Simulation summary

Within r²SCAN+rVV10, the band of the Si-O stretch of OH bonded to Si (mixed with the motion of the slab's own bonds; the lower in wavenumber of 2 such; one mode per cell) at the reacting site after the step O-H* + O-HfI3* → (O)2HfI2* + HI (earlier: HfI4 binds at O-H and loses I as HI) on SiO2 (amorphous, surface OH: 4.1 nm⁻²) (simulation cell of 1.5 nm²) (remark: one small patch, and a learned potential made the glass; the product may have lower forms) is found to have an avg. bond length (stretching bonds) of 1.622 Å, a k_∥ (Cartesian, interatomic, along the bond) of 27.6 eV/Å² and a relative contribution of the named vibration to the band of 63 %.
Within DFT-PBEsol, the band of the Ga-O stretch of OH bonded to Ga (the higher in wavenumber of 2 such; one mode per cell) at the reacting site before the step O-H* + O-ZnEt* → (O)2Zn* + C2H6 (earlier: ZnEt2 binds at O-H and loses Et as C2H6) on InGaZnO4 (amorphous, surface OH: 6.9 nm⁻²) (simulation cell of 1.2 nm²) (remark: one small patch, and a learned potential made the glass) is found to have an avg. bond length (stretching bonds) of 1.784 Å.
The band of the O-H stretch of OH bonded to two Hf (one mode per cell) at the reacting site before the step O-H* + (O)2HfCl2* → (O)3HfCl* + HCl (earlier: HfCl4 binds at O-H and loses Cl as HCl, then the grafted group loses Cl as HCl to another O-H; one surface proton had also moved) on hydroxylated (001)-oriented monoclinic HfO2 surface with 7.6 × 10¹⁴ bridging OH/cm² (simulation cell of 1.1 nm²) was studied in rev-vdW-DF2, where its avg. bond length (stretching bonds) equals 0.971 Å.
The band of the antisymmetric Hf-Cl stretch of Cl bonded to Hf (2 modes per cell) at the reacting site after the step O-H* + HfCl4 → O-HfCl3* + HCl on β-Si3N4(0001) with 6.0 OH and 6.0 NH per nm² (1.5 nm² cell) was studied in HSE06-D3(BJ) (remark: the product may have lower forms), where its avg. bond length (stretching bonds) equals 2.308 Å.